Calculated properties

1. near-interface Si dangling-bond defect backed by one Si and two O in SiO2 on Si(110), 1.4 Å into the amorphous SiO2 from interface 1, total charge 0, reaction: Si• + H2O → Si-OH + H: HISS (remark: one path at one site in one model; the released atom ends up bonded, not free; an end point may not be fully relaxed; the path dips below its start; not checked against measurements) initial-state energy, E_IS, with the lone neutral dangling bond and H2O in the gas phase as the energy zero -0.16 eV
2. threefold-coordinated Ga atom with one dangling bond and three N neighbours, near the interface between SiO2 and the polar faces of Al0.25Ga0.75N, 0.6 Å into the Al0.25Ga0.75N from interface 1, the metal face, (0001), of Al0.25Ga0.75N against SiO2, total charge 0, reaction: Ga• + H2O → Ga-OH + H: DFT-HSE06 (remark: one path at one site in one model; the released atom ends up bonded, not free; an end point may not be fully relaxed; may include a change elsewhere in the stack; the reactants have a lower arrangement; not checked against measurements) initial-state energy, E_IS, with the lone neutral dangling bond and H2O in the gas phase as the energy zero -1.32 eV
3. a Si dangling bond (backed by two C and one N) near the interface of nitrided SiO2 on 4H-SiC(11-20), 0.6 Å into the 4H-SiC from interface 2, total charge 0, reaction: Si• + H2O → Si-OH + H: DFT-r2SCAN (remark: one path at one site in one model; the bonds that change differ from those named; an end point may not be fully relaxed; the reactants have a lower arrangement; not checked against measurements) initial-state energy, E_IS, with the lone neutral dangling bond and H2O in the gas phase as the energy zero -0.20 eV
4. interfacial Si dangling bond with two Si and one O neighbours at SiO2 on Si0.75Ge0.25(001) coherently strained to Si, 0.7 Å into the Si0.75Ge0.25 from interface 2, total charge 0, reaction: Si• + H2O → Si-OH + H: RPBE (remark: one path at one site in one model; the released atom ends up bonded, not free; not checked against measurements) initial-state energy, E_IS, with the lone neutral dangling bond and H2O in the gas phase as the energy zero 1.54 eV, saddle-point energy relative to the neutral dangling bond and H2O at infinite separation 1.60 eV, energy change from the isolated neutral dangling bond and gaseous H2O to the final state 0.55 eV
5. Si dangling bond back-bonded to three Si atoms near the Al2O3/Si(001) interface, 0.5 Å into the Si from interface 2, the lower (001) face of Si against Al2O3, total charge 0, reaction: Si• + H2O → Si-OH + H: DFT-HSE06 (remark: one path at one site in one model; the released atom ends up bonded, not free; an end point may not be fully relaxed; the path dips below its start; not checked against measurements) initial-state energy, E_IS, with the lone neutral dangling bond and H2O in the gas phase as the energy zero 0.01 eV
6. Si dangling bond with two Si and one O back bonds near the interface of Si(001) with a HfO2/SiO2 stack, 0.5 Å into the Si from interface 4, the lower (001) face of Si against SiO2, total charge 0, reaction: Si• + H2O → Si-OH + H: DFT-r2SCAN (remark: one path at one site in one model; the released atom ends up bonded, not free; not checked against measurements) initial-state energy, E_IS, with the lone neutral dangling bond and H2O in the gas phase as the energy zero -1.35 eV, saddle-point energy relative to the neutral dangling bond and H2O at infinite separation 0.06 eV, energy change from the isolated neutral dangling bond and gaseous H2O to the final state -1.53 eV
7. a Ga dangling bond (backed by two As and one O) near the interface of Al2O3 on cation-terminated In0.5Ga0.5As(001), 0.5 Å into the In0.5Ga0.5As from interface 1, the upper cation-terminated (001) face of In0.5Ga0.5As against Al2O3, total charge 0, reaction: Ga• + H2O → Ga-OH + H: HISS (remark: one path at one site in one model; the dangling bond's spin starts on another atom; the released atom ends up bonded, not free; the reactants have a lower arrangement; not checked against measurements) initial-state energy, E_IS, with the lone neutral dangling bond and H2O in the gas phase as the energy zero -0.42 eV
8. Si₂Ge≡Ge• centre near the SiO2/relaxed Si0.25Ge0.75(001) interface, 1.4 Å into the Si0.25Ge0.75 from interface 1, total charge 0, reaction: Ge• + H2O → Ge-OH + H: RPBE (remark: one path at one site in one model; the released atom ends up bonded, not free; not checked against measurements) initial-state energy, E_IS, with the lone neutral dangling bond and H2O in the gas phase as the energy zero 0.65 eV, saddle-point energy relative to the neutral dangling bond and H2O at infinite separation 2.00 eV, energy change from the isolated neutral dangling bond and gaseous H2O to the final state 1.20 eV
9. DB_Si (Ge2Si back-bond configuration) near the Si0.75Ge0.25(001)/SiO2/HfO2 interface (Si0.75Ge0.25 at the in-plane lattice constant of Si), 0.6 Å into the Si0.75Ge0.25 from interface 4, the lower (001) face of Si0.75Ge0.25 against SiO2, total charge 0, reaction: Si• + H2O → Si-OH + H: DFT-r2SCAN (remark: one path at one site in one model; the released atom ends up bonded, not free; may include a change elsewhere in the stack; not checked against measurements) initial-state energy, E_IS, with the lone neutral dangling bond and H2O in the gas phase as the energy zero -0.04 eV, saddle-point energy relative to the neutral dangling bond and H2O at infinite separation 1.09 eV, energy change from the isolated neutral dangling bond and gaseous H2O to the final state -0.15 eV
10. threefold-coordinated Ga atom with one dangling bond and three N neighbours, near the interface between SiO2 and the polar faces of GaN, 0.7 Å into the GaN from interface 1, the Ga face, (0001), of GaN against SiO2, total charge 0, reaction: Ga• + H2O → Ga-OH + H: DFT-r2SCAN (remark: one path at one site in one model; the released atom ends up bonded, not free; not checked against measurements) initial-state energy, E_IS, with the lone neutral dangling bond and H2O in the gas phase as the energy zero -1.48 eV
11. interfacial Ge dangling bond (O₂Ge back-bonds) at the Ge(001)/GeO2 interface, structural model 2, 1.1 Å into the amorphous GeO2 from interface 1, total charge 0, reaction: Ge• + H2O → Ge-OH + H: DFT-HSE06 (remark: one path at one site in one model; the released atom ends up bonded, not free; an end point may not be fully relaxed; may include a change elsewhere in the stack; the path dips below its start; not checked against measurements) initial-state energy, E_IS, with the lone neutral dangling bond and H2O in the gas phase as the energy zero 0.08 eV
12. •Si≡O3 defect near the interface of SiO2 on Si-strained Si0.5Ge0.5(001), 3.6 Å into the amorphous SiO2 from interface 2, total charge 0, reaction: Si• + H2O → Si-OH + H: LC-ωPBE (remark: one path at one site in one model; an end point may not be fully relaxed; the path dips below its start; not checked against measurements) initial-state energy, E_IS, with the lone neutral dangling bond and H2O in the gas phase as the energy zero -0.17 eV
13. a Si dangling bond (backed by three N) near the interface of Si3N4 on the polar faces of GaN, 1.0 Å into the amorphous Si3N4 from interface 2, the N face, (000-1), of GaN against Si3N4, total charge 0, reaction: Si• + H2O → Si-OH + H: r2SCAN+rVV10 (remark: one path at one site in one model; the released atom ends up bonded, not free; not checked against measurements) initial-state energy, E_IS, with the lone neutral dangling bond and H2O in the gas phase as the energy zero 0.26 eV, saddle-point energy relative to the neutral dangling bond and H2O at infinite separation 0.42 eV
14. threefold-coordinated Si atom bonded to two N and one O, close to the Si4O5N2/Si(001) interface, 1.9 Å into the amorphous Si4O5N2 from interface 1, total charge 0, reaction: Si• + H2O → Si-OH + H: LC-ωPBE (remark: one path at one site in one model; an end point may not be fully relaxed; the path dips below its start; not checked against measurements) initial-state energy, E_IS, with the lone neutral dangling bond and H2O in the gas phase as the energy zero -0.24 eV
15. Si dangling bond back-bonded to three Si atoms near the HfO2/Si(001) interface, 0.6 Å into the Si from interface 1, the upper (001) face of Si against HfO2, total charge 0, reaction: Si• + H2O → Si-OH + H: RPBE (remark: one path at one site in one model; the released atom ends up bonded, not free; an end point may not be fully relaxed; not checked against measurements) initial-state energy, E_IS, with the lone neutral dangling bond and H2O in the gas phase as the energy zero 0.67 eV, energy change from the isolated neutral dangling bond and gaseous H2O to the final state 0.74 eV